Computed values

diamond (C), substitutional B adjacent to the C self-interstitial, charge 0, spin 1/2, about Cs symmetry, nucleus: C with 4 C at 1.49 to 1.55 Å, 3.41 Å from the atom with the most spin, mean of 2 alike by PBEsol on HSE06 geometries => A_iso(¹³C) 14.8 MHz, dipolar ¹³C hyperfine coupling constant T (A∥ = a_iso + 2T) 1.59 MHz, local spin population from Voronoi analysis 0.012 electrons
3C-SiC (space group F-43m), Mn on Si's site, 3C polytype, charge 0, spin 3/2, about Cs symmetry, nucleus: C with 3 Si at 1.85 to 1.89 Å and 1 Mn at 1.97 Å, 1.97 Å from the atom with the most spin by HSE06 => A_iso(¹³C) -18.2 MHz, dipolar ¹³C hyperfine coupling constant T (A∥ = a_iso + 2T) -3.42 MHz, local spin population from Voronoi analysis -0.122 electrons, site-projected net spin of s character (PAW sphere) -0.011 electrons, p-orbital spin population in the atom's PAW sphere -0.088 electrons